| compound | space group | case | functional | remark | calculated band gap [eV] |
|---|---|---|---|---|---|
| Ag3AsS4 | Pmn2_1, No. 31 | - | r2SCAN | - | 0.8 |
| Ca4PAsBr2 | P2/m, No. 10 | - | HSE06 | - | 2.2 |
| CoPdAgIn | Pmmm, No. 47 | +3% shear strain between [001] and [010] | LDA | doubtful: it relaxed to a cell whose proportions differ from the given one's by over 8% | 0.0 |
| LaMg2Si2 | I4/mmm, No. 139 | - | MS2 | - | 0.0 |
| K2CuCl | Cmcm, No. 63 | on the lattice of K2CuBr | PBEsol | - | 0.0 |
| Mg2Zn3Se3Te2 | R3m, No. 160 | - | HSE06 | - | 1.7 |
| PbSnSeTe | Pmm2, No. 25 | - | r2SCAN | - | 0.0 |
| Y6AlSn | P4/mmm | - | HSE06 | - | 0.0 |